a random hcp Ru0.667W0.333 alloy was studied in DFT (r2SCAN), where its mean Bader charge per Ru atom equals -0.30 e and its mean Bader charge per W atom equals 0.60 e.